Computed values

1. tetragonal MgLaSn (I4/mmm), neutral interstitial O, relative to the pure elements, supercell of 30 atoms: GGA-PBEsol ΔE_f -4.77 eV